Compound & Case & Functional & Remark & Stable charge state for EF at the 4H-SiC conduction band minimum [e] \\
\hline
missing C atom near the SiO₂/4H-SiC(11̄00) interface & 4H-SiC side of interface 1, depth 5.6 Å, site with 4 Si neighbors & TASK & one site in one model; shallow levels aren't counted & -2 \\